DFT results

tetragonal KRbH2I4 in I422, No. 97 by BEEF-vdW → bulk modulus 9 GPa
monoclinic In4TeSe2S in Cm, No. 8, biaxial ε∥ = -4.5%, (100) plane by HSE06+D3(BJ) → calculated band gap 1.5 eV
monoclinic InGaAlAs3 in Cm, No. 8 by GFN1-xTB (tight binding) (remark: without LO-TO splitting) → highest zone-center phonon frequency 359 cm⁻¹
monoclinic Si5Ge3 in Cm, No. 8 by Tersoff (force field) → volume 21 Å³ per atom
monoclinic CdZn5STe2Se3 in Cm, No. 8 by PET-OMAD-S (machine-learned potential) → transverse speed of sound in a polycrystal 2.092 km/s, elastic Debye temperature 239.9 K
tetragonal NbNi2Al in P4/mmm, No. 123 by PBEsol → elastic constant C13 160.2 GPa, elastic constant C33 267.1 GPa, elastic constant C44 133.3 GPa, Drude plasma energy (mean over directions) 6.140 eV, Drude plasma energy (in the basal plane) 6.667 eV, resistivity times mean free path, ρλ (mean over directions) 7.361 10⁻¹⁶ Ω m²
Sr3Al2O6 in I4/mmm by r2SCAN+rVV10 → volume 13 Å³ per atom
tetragonal YZr2Al in P4/mmm, No. 123 by HSE12 → elastic constant C33 113.3 GPa, elastic constant C44 48.75 GPa, Poisson's ratio (Hill average) 0.260, longitudinal speed of sound in a polycrystal 5.079 km/s, transverse speed of sound in a polycrystal 2.891 km/s, elastic Debye temperature 338.2 K
hexagonal VSe (vanadium monoselenide) in P-6m2, No. 187, constrained to the TiSe lattice by BEEF-vdW → calculated band gap 0.0 eV
monoclinic Mg3Zn3GeO8 in C2/m, No. 12 by MVS (remark: doubtful) → hole mass (harmonic mean over directions) 0.857 m_e
GaAl3AsSb3 in Amm2, at 1 GPa by PBEsol+D3(BJ) → volume 26 Å³ per atom
wurtzite boron arsenide by r2SCAN → lowest optical phonon at the zone centre (negative if imaginary) 138.9 cm⁻¹, mean lattice thermal conductivity at 300 K 1061 W/(m K), lattice thermal conductivity across the c axis at 300 K 1145 W/(m K), lattice thermal conductivity along the c axis at 300 K 891.1 W/(m K), mean lattice thermal conductivity at 300 K with a single isotope of each element 1222 W/(m K) [experiment: BAs (zincblende, F-43m): thermal conductivity = 11.4 W/(cm K), or 1140 W/(m K), thermal conductivity = 1160 W/(m K) (single crystal, 298 K, natural boron, highest of many spots, time-domain thermoreflectance), thermal conductivity = 1260 W/(m K) (single crystal, 298 K, isotopically pure 10B, highest of many spots, time-domain thermoreflectance)]